Compound  System  Method  Remark  ΔE_r for forming the adsorbed products from the non-interacting reactants [eV]
amorphous Si3N4 bearing 4.3 fluorine atoms and 4.3 NH groups per square nanometer  reaction Ru(EtCp)2 → Ru(EtCp)* + EtCp* (opening one of the surface's Si-N bonds; Ru(EtCp)2 = bis(ethylcyclopentadienyl)ruthenium), slab cell with a surface area of 1.16 nm²  HSE06-D3(BJ)//r²SCAN+rVV10  not checked against measurements; its edge-sharing tetrahedra may be unusually reactive; one patch of a glass that a learned potential made; the slab has a lower form  1.78